Calculated properties

Task: estimate the LDA result for Cs2Ge2I2ClBr3 in P1.
Answer: volume 33.3 Å³/atom

Q: What does LDA give for ordered PbMo0.5W0.5O4 in I-4?
A: The volume is 14.3 Å³/atom.